First-principles data

Task: estimate the r²SCAN molecular dynamics result for a recoiling F atom in AlF3 (α-AlF3 structure, bonded to 2 Al, 176-atom cell at 0 K, kicked along [-0.81 -0.19 1 0.1], 79° from pointing at a bonded neighbour, on a line that passes 0.8 Å from the F atom 3.3 Å ahead, one trajectory after a recoil of 35.7 eV) (remark: may depend on the cell's size, as an interstitial ended nearer an image of its vacancy).
Answer: final number of aluminum vacancies (V_Al) 0.00, final number of fluorine vacancies (V_F) 1, final count of defect atoms (interstitials + shifted atoms + antisites) 1, number of replacement atoms (excluding antisites) 3 and final distance of the primary recoil atom from its original lattice site 3.4 Å